DFT results

crystal	case	functional	remark	result
a shorted capacitor of wurtzite Al0.67Sc0.33N (0001) between Pt(111) electrodes	8 cation planes thick, ordered alloy with zigzag chains of the rarer cation, fcc Pt strained to fit the film, abrupt single-domain model, polarized from bottom to top, with one N vacancy in the layer of cation plane 3 from the bottom, one per 55 Å², neutral cell, planes counted from the interface that the polarization points away from	r²SCAN+rVV10	not checked against measurements	density of states at the Fermi level in cation plane 7 0.0086 per eV per cation; density of states at the Fermi level in cation plane 8 0.017 per eV per cation
a shorted capacitor of tetragonal (P4mm) BaTiO3 (001) between Al(001) electrodes	17 cation planes thick, ending in BaO, fcc Al strained to fit the film, started as one domain, polarity named as it started, planes counted from the interface that the polarization points away from	r²SCAN+rVV10	not checked against measurements; the film split into two opposed domains, so its polarization and field are only means; an electrode reconstructed	density of states at the Fermi level in cation plane 7 0.0084 per eV per cation; density of states at the Fermi level in cation plane 8 0.81 per eV per cation; density of states at the Fermi level in cation plane 9 0.013 per eV per cation; density of states at the Fermi level in cation plane 10 1.1 per eV per cation; density of states at the Fermi level in cation plane 11 0.015 per eV per cation; density of states at the Fermi level in cation plane 12 1.0 per eV per cation
MFM capacitor of tetragonal (P4mm) KNbO3 (001) with its TiN(001) top and bottom electrodes shorted	17 cation planes thick, ending in KO, rock-salt TiN strained to fit the film, started as one domain, polarity named as it started, planes counted from the interface that the polarization points away from	r²SCAN+rVV10	not checked against measurements; the electrode is strained by up to 6.0%; the film split into two opposed domains, so its polarization and field are only means	density of states at the Fermi level in cation plane 7 0.0077 per eV per cation; density of states at the Fermi level in cation plane 8 0.74 per eV per cation; density of states at the Fermi level in cation plane 9 0.012 per eV per cation; density of states at the Fermi level in cation plane 10 1.0 per eV per cation; density of states at the Fermi level in cation plane 11 0.012 per eV per cation; density of states at the Fermi level in cation plane 12 0.81 per eV per cation
shorted capacitor of polar (Pca21) Hf0.5Zr0.5O2 (001) on Ti-ended TiN(111) and under Al(111)	8 cation planes thick, ordered alloy, rock-salt TiN and fcc Al strained to fit the film, abrupt single-domain model, polarization counted from cubic fluorite, polarized away from the top interface, planes counted from the interface that the polarization points away from	r²SCAN+rVV10	not checked against measurements; the top electrode is strained by up to 6.9%; an electrode reconstructed; the film became distorted at an interface	density of states at the Fermi level in cation plane 7 0.051 per eV per cation; density of states at the Fermi level in cation plane 8 0.32 per eV per cation